crystal  space group  theory  formation energy [eV per atom]
MnRuSn  #12  DFT-r2SCAN  -0.12